{"compound": "low quartz (silicon(IV) oxide)", "system": "Ge-S pair (Ge_Si–S_O), charge +1, spin 1/2, about C1 symmetry, nucleus: S with 1 Si at 2.18 Å and 1 Ge at 2.25 Å, part of the defect and with the most spin", "method": "DFT-HSE06", "³³S quadrupolar coupling constant CQ [MHz]": -30.6, "quadrupolar asymmetry parameter ηQ": 0.64, "Voronoi spin population of the atom [electrons]": 0.834, "PAW-sphere s spin population of the atom [electrons]": 0.017, "p contribution to the site's PAW-sphere spin magnetisation [electrons]": 0.517, "atomic d spin population ρd (PAW sphere) [electrons]": 0.002}
{"compound": "β-gallium sesquioxide", "system": "S-S pair (S_O–S_O), charge +1, spin 1/2, on the O site with 3 Ga at a mean 1.91 Å and the O site with 3 Ga at a mean 1.91 Å, about Ci symmetry, nucleus: S with 3 Ga at 2.22 to 2.36 Å and 1 S at 2.44 Å, part of the defect and with the most spin, mean of 2 alike", "method": "DFT-HSE06", "remark": "this charge is never the stable one", "³³S quadrupolar coupling constant CQ [MHz]": -20.0, "quadrupolar asymmetry parameter ηQ": 0.60, "Voronoi spin population of the atom [electrons]": 0.369, "PAW-sphere s spin population of the atom [electrons]": 0.027, "p contribution to the site's PAW-sphere spin magnetisation [electrons]": 0.233, "atomic d spin population ρd (PAW sphere) [electrons]": 0.008}
{"compound": "baddeleyite-type hafnium(IV) oxide", "system": "S-vacancy pair (S_O–Va_Hf), charge -1, spin 1/2, on the O site with 3 Hf at a mean 2.08 Å, about C1 symmetry, nucleus: S with 1 O at 1.61 Å and 2 Hf at 2.77 to 3.30 Å, part of the defect and with the most spin", "method": "DD-PBE0 on HSE06 geometries", "remark": "this charge is never the stable one", "³³S quadrupolar coupling constant CQ [MHz]": 46.7, "Voronoi spin population of the atom [electrons]": 0.620}
{"compound": "wurtzite AlN", "space_group": "P63mc", "system": "Hf on Al's site next to S on N's site, charge 0, spin 1, about C3v symmetry, nucleus: S with 3 Al at 2.19 Å and 1 Hf at 2.40 Å, part of the defect, 2.4 Å from the atom with the most spin", "method": "DD-PBE0 on HSE06 geometries", "³³S quadrupolar coupling constant CQ [MHz]": 2.61, "Voronoi spin population of the atom [electrons]": 0.176}
{"compound": "4H-carborundum", "system": "S-Ti pair (S_C–Ti_Si), 4H polytype, charge +1, spin 1/2, on the quasi-cubic site of C and the quasi-cubic site of Si, about Cs symmetry, nucleus: S with 3 Si at 2.17 to 2.19 Å and 1 Ti at 2.39 Å, part of the defect, 2.39 Å from the atom with the most spin", "method": "r2SCAN on HSE06 geometries", "remark": "not fully relaxed", "³³S quadrupolar coupling constant CQ [MHz]": 8.13, "Voronoi spin population of the atom [electrons]": 0.035}
{"compound": "zinc-blende GaAs", "space_group": "F-43m", "system": "S on As's site next to a vacancy of Ga, charge -1, spin 1/2, about Cs symmetry, nucleus: S with 3 Ga at 2.37 Å, part of the defect, 3.93 Å from the atom with the most spin", "method": "DD-PBE0 on HSE06 geometries", "³³S quadrupolar coupling constant CQ [MHz]": 19.6, "Voronoi spin population of the atom [electrons]": 0.004}